First-principles data

With harmonic transition-state theory on optB88-vdW//rev-vdW-DF2, we obtain for the reaction Mo(C6H6)(CO)3* → Mo(cyclo[CCHCHCHCHCH])(CO)3* + H* on Mo(110) precovered with 11.4 O per nm² (surface cell area 1.75 nm²) (remark: the same calculation in rev-vdW-DF2 missed its lab check on clean surfaces' barriers; the layer has a lower arrangement that the search missed; the layer rearranges into a higher form than its reference, and a lower one may exist) a lg(k<sub>rev</sub>/s⁻¹) at 300 °C, site-normalised, unit coverages of -2.5 and a log10 of the reactive sticking probability at 300 °C, assuming no blocking by the layer of -7.9.
Calculations on the H<sub>2</sub>O* + I* → HI* + OH* step on the (100) surface of CoSi with mixed Co/Si termination with harmonic transition-state theory on r2SCAN+rVV10//rev-vdW-DF2 (remark: the same calculation in rev-vdW-DF2 missed its lab check on barriers; the energy of spin polarization is rev-vdW-DF2's; the slab's lower magnetic state isn't used) yield a lg(k<sub>rev</sub>/s⁻¹) at 300 °C, site-normalised, unit coverages of 12.3.
With harmonic transition-state theory on RPBE//rev-vdW-DF2, we obtain for CN dissociation (CN* → C* + N*) on Rh(111) with atomic carbon preadsorbed at 4.0 nm⁻² (surface cell area 1.01 nm²) a lg(k<sub>rev</sub>/s⁻¹) at 300 °C, site-normalised, unit coverages of -0.1.
With harmonic transition-state theory on RPBE//rev-vdW-DF2, we obtain for the reaction Al(CH3CH(CH2)CH3)2* + RhCl(CO)2* → Al(CH3CH(CH2)CH3)2Cl* + Rh(CO)2* on Al/Rh-terminated RhAl(110) (remark: an adsorbate has partly split) a lg(k<sub>rev</sub>/s⁻¹) at 300 °C, site-normalised, unit coverages of 2.5.
With harmonic transition-state theory on RPBE//rev-vdW-DF2, we obtain for the reaction Si(CH3)3(N(CH3)2)* → Si(CH3)2(N(CH3)2)* + CH3* on W(110) a lg(k<sub>rev</sub>/s⁻¹) at 300 °C, site-normalised, unit coverages of -6.3 and a log10 of the reaction probability per incident gas molecule at 300 °C of -19.0.
With harmonic transition-state theory on r2SCAN+rVV10//rev-vdW-DF2, we obtain for the splitting of surface-bound Si<sub>2</sub>H<sub>6</sub> into surface-bound SiH<sub>3</sub>SiH<sub>2</sub> and one hydrogen adatom on the silicon/titanium-terminated (131) face of C54 TiSi<sub>2</sub> (a-axis shortest, c-axis longest) (remark: the same calculation in rev-vdW-DF2 missed its lab check on barriers; an adsorbate has partly split) a lg(k<sub>rev</sub>/s⁻¹) at 300 °C, site-normalised, unit coverages of 7.3.
Calculations on the reaction Hf(NH2)I2* → Hf(NH2)I* + I* on Hf/N-terminated HfN(100) with harmonic transition-state theory on r2SCAN+rVV10//rev-vdW-DF2 (remark: the same calculation in rev-vdW-DF2 missed its lab check on barriers; the program warned about an electronic state) yield a lg(k<sub>rev</sub>/s⁻¹) at 300 °C, site-normalised, unit coverages of 10.5.
With harmonic transition-state theory on RPBE//rev-vdW-DF2, we obtain for the reaction NH2* + NH* → NH3* + N* on Mo/N-terminated β-Mo2N(001) (remark: the program warned about an electronic state) a lg(k<sub>rev</sub>/s⁻¹) at 300 °C, site-normalised, unit coverages of 5.3.